- isolated neutral S–Se atom pair, lowest electronic state found, positive if the Se end is positive: scalar-relativistic r2SCAN permanent dipole moment (PDM) at R = 0.5 Å -1.62 D, permanent dipole moment (PDM) at R = 0.6 Å 0.07 D, permanent dipole moment (PDM) at R = 0.7 Å 0.36 D, permanent dipole moment (PDM) at R = 0.8 Å 0.54 D, permanent dipole moment (PDM) at R = 0.9 Å 0.47 D, permanent dipole moment (PDM) at R = 1 Å 0.29 D
- gaseous Se(SiMe3)2, name: bis(trimethylsilyl)selenium: ωB97M-V without VV10//ωB97X-D3(BJ) electric dipole moment 1.74 D
- gaseous Mo(OSiF(OSiH3)2)(OH)F4: ωB97X-D3(BJ) electric dipole moment 3.80 D
- isolated neutral Y–Mo atom pair, lowest electronic state found, positive if the Mo end is positive: scalar-relativistic r2SCAN permanent dipole moment (PDM) at R = 1.3 Å 0.00 D, permanent dipole moment (PDM) at R = 1.4 Å -0.39 D, permanent dipole moment (PDM) at R = 1.5 Å -0.85 D, permanent dipole moment (PDM) at R = 1.6 Å -1.32 D, permanent dipole moment (PDM) at R = 1.8 Å -2.43 D, permanent dipole moment (PDM) at R = 2 Å -2.54 D
- gaseous HCl: PBE0-D3(BJ) μ 1.11 D, ε_HOMO -9.49 eV, computed E_LUMO − E_HOMO 9.04 eV, zero-point vibrational energy 17.9 kJ/mol, standard-state entropy at 298 K 187 J/(mol K)
- gaseous AlMeBr, name: bromo(methyl)aluminium: ωB97M-V without VV10//ωB97X-D3(BJ) electric dipole moment 2.11 D
- an isolated pair of neutral Sr and Rh atoms, lowest electronic state found, positive if the Rh end is positive: scalar-relativistic r2SCAN permanent dipole moment (PDM) at R = 1.3 Å -4.17 D, permanent dipole moment (PDM) at R = 1.4 Å -4.58 D, permanent dipole moment (PDM) at R = 1.5 Å -4.78 D, permanent dipole moment (PDM) at R = 1.6 Å -4.73 D, permanent dipole moment (PDM) at R = 1.8 Å -4.23 D, permanent dipole moment (PDM) at R = 2 Å -3.77 D
- isolated neutral Cu–Cs atom pair, lowest electronic state found, positive if the Cs end is positive: scalar-relativistic r2SCAN permanent dipole moment (PDM) at R = 0.3 Å -1.50 D, permanent dipole moment (PDM) at R = 0.35 Å -0.85 D, permanent dipole moment (PDM) at R = 0.45 Å -0.18 D, permanent dipole moment (PDM) at R = 0.5 Å -0.36 D, permanent dipole moment (PDM) at R = 0.6 Å -2.57 D, permanent dipole moment (PDM) at R = 0.7 Å 1.47 D
- gaseous SbO, name: antimony monoxide: ωB97M-V without VV10//ωB97X-D3(BJ) electric dipole moment 3.68 D
- isolated neutral He–Zr atom pair, lowest electronic state found, positive if the Zr end is positive: scalar-relativistic r2SCAN permanent dipole moment (PDM) at R = 0.07 Å 0.40 D, permanent dipole moment (PDM) at R = 0.1 Å 0.19 D, permanent dipole moment (PDM) at R = 0.125 Å 0.10 D, permanent dipole moment (PDM) at R = 0.15 Å 0.12 D, permanent dipole moment (PDM) at R = 0.2 Å 0.14 D, permanent dipole moment (PDM) at R = 0.25 Å 0.20 D
- gaseous Hf(NHSi(NH2)3)(N(CH3)2)2Cp: ωB97X-D3(BJ) electric dipole moment 2.24 D
- gaseous Al(HCOO)Cl2: ωB97X-D3(BJ) electric dipole moment 3.37 D
- gaseous AlCl2(OH), name: dichloro(hydroxo)aluminium: ωB97M-V without VV10//ωB97X-D3(BJ) electric dipole moment 1.58 D
- gaseous SiHMe(OEt), name: ethoxohydrido(methyl)silicon: ωB97M-V without VV10//ωB97X-D3(BJ) electric dipole moment 0.52 D
- gaseous PBr3, name: phosphorus tribromide: ωB97M-V without VV10//ωB97X-D3(BJ) electric dipole moment 0.41 D, isotropic static electronic polarizability 13.9 Å³
- gaseous [Mo(OMe)5]2: PBE0-D3(BJ) (remark: a ground state's spin is unsure) electric dipole moment 0.00 D, ε_HOMO -5.67 eV, computed ΔE_HOMO-LUMO 3.64 eV, ZPVE 1108.1 kJ/mol, S° at T = 298 K 883 J/(mol K), calculated harmonic wavenumber of the strongest IR absorption band 519 1/cm
- gaseous TaCl5(py), name: pentachloro(pyridine)tantalum: ωB97M-V without VV10//ωB97X-D3(BJ) electric dipole moment 6.83 D
- gaseous Mg(acac)2(NMe3), acac: acetylacetonato: PBE0-D3(BJ) electric dipole moment 2.34 D, ε_HOMO -6.19 eV, computed ΔE_HOMO-LUMO 5.33 eV, ZPVE 916.3 kJ/mol, S° at T = 298 K 678 J/(mol K), calculated harmonic wavenumber of the strongest IR absorption band 1665 1/cm
- isolated neutral Ni–Te atom pair, lowest electronic state found, positive if the Te end is positive: scalar-relativistic r2SCAN permanent dipole moment (PDM) at R = 0.7 Å -0.68 D, permanent dipole moment (PDM) at R = 0.8 Å 0.52 D, permanent dipole moment (PDM) at R = 0.9 Å -0.78 D, permanent dipole moment (PDM) at R = 1 Å -1.64 D, permanent dipole moment (PDM) at R = 1.1 Å -1.24 D, permanent dipole moment (PDM) at R = 1.2 Å 0.23 D
- gaseous Zr(C9H18N2O)2 (C9H18N2O has SMILES CC1(C)C[N-]CCOCC[N-]C1), from the crystal with space group P21/c, 4 formula units per primitive cell: rev-vdW-DF2 electric dipole moment 2.44 D, mean bond length ⟨d(Zr–N)⟩ 2.102 Å, mean bond length ⟨d(Zr–O)⟩ 2.550 Å
- gaseous TiCpH(NMe2)2: PBE0-D3(BJ) electric dipole moment 1.60 D, ε_HOMO -6.07 eV, computed ΔE_HOMO-LUMO 5.15 eV, ZPVE 670.7 kJ/mol, S° at T = 298 K 500 J/(mol K), calculated harmonic wavenumber of the strongest IR absorption band 2971 1/cm
- gaseous CBr3: PBE0-D3(BJ) electric dipole moment 0.19 D, ε_HOMO -6.39 eV, computed ΔE_HOMO-LUMO 3.74 eV, ZPVE 14.8 kJ/mol, S° at T = 298 K 337 J/(mol K), calculated harmonic wavenumber of the strongest IR absorption band 793 1/cm
- gaseous i-Si4H10, name: isotetrasilane: ωB97M-V without VV10//ωB97X-D3(BJ) electric dipole moment 0.21 D
- gaseous Ti(CH3)CpCl2: ωB97X-D3(BJ) electric dipole moment 3.94 D
- isolated neutral Se–Re atom pair, lowest electronic state found, positive if the Re end is positive: scalar-relativistic r2SCAN permanent dipole moment (PDM) at R = 1.4 Å -0.47 D, permanent dipole moment (PDM) at R = 1.5 Å -0.14 D, permanent dipole moment (PDM) at R = 1.6 Å 0.09 D, permanent dipole moment (PDM) at R = 1.8 Å 0.97 D, permanent dipole moment (PDM) at R = 2 Å 2.51 D, permanent dipole moment (PDM) at R = 2.2 Å 3.37 D
- an isolated pair of neutral Y and Tl atoms, lowest electronic state found, positive if the Tl end is positive: scalar-relativistic r2SCAN permanent dipole moment (PDM) at R = 0.8 Å -6.32 D, permanent dipole moment (PDM) at R = 0.9 Å -6.51 D, permanent dipole moment (PDM) at R = 1 Å -7.04 D, permanent dipole moment (PDM) at R = 1.1 Å -7.68 D, permanent dipole moment (PDM) at R = 1.2 Å -5.87 D, permanent dipole moment (PDM) at R = 1.3 Å -5.93 D
- gaseous Zn(tBu)Cl: PBE0-D3(BJ) electric dipole moment 2.78 D, ε_HOMO -7.36 eV, computed ΔE_HOMO-LUMO 6.64 eV, ZPVE 320.0 kJ/mol, S° at T = 298 K 373 J/(mol K), calculated harmonic wavenumber of the strongest IR absorption band 2999 1/cm
- isolated neutral Be–Ga atom pair, lowest electronic state found, positive if the Ga end is positive: scalar-relativistic r2SCAN permanent dipole moment (PDM) at R = 1.4 Å 0.08 D, permanent dipole moment (PDM) at R = 1.5 Å -0.09 D, permanent dipole moment (PDM) at R = 1.6 Å -0.21 D, permanent dipole moment (PDM) at R = 1.8 Å -0.32 D, permanent dipole moment (PDM) at R = 2 Å -0.29 D, permanent dipole moment (PDM) at R = 2.2 Å -0.19 D
- gaseous [SiF2]2: PBE0-D3(BJ) electric dipole moment 0.00 D, ε_HOMO -7.33 eV, computed ΔE_HOMO-LUMO 3.90 eV, ZPVE 29.9 kJ/mol, S° at T = 298 K 366 J/(mol K), calculated harmonic wavenumber of the strongest IR absorption band 833 1/cm
- isolated neutral B–Ta atom pair, lowest electronic state found, positive if the Ta end is positive: scalar-relativistic r2SCAN permanent dipole moment (PDM) at R = 1.6 Å 3.02 D, permanent dipole moment (PDM) at R = 1.8 Å 3.24 D
- isolated neutral Se–Hg atom pair, lowest electronic state found, positive if the Hg end is positive: scalar-relativistic r2SCAN permanent dipole moment (PDM) at R = 1.4 Å 1.71 D, permanent dipole moment (PDM) at R = 1.5 Å 2.04 D, permanent dipole moment (PDM) at R = 1.6 Å 2.36 D, permanent dipole moment (PDM) at R = 1.8 Å 2.94 D, permanent dipole moment (PDM) at R = 2 Å 3.47 D, permanent dipole moment (PDM) at R = 2.2 Å 3.90 D
- gaseous Zn(vinyl)2, name: divinylzinc: ωB97M-V without VV10//ωB97X-D3(BJ) electric dipole moment 0.12 D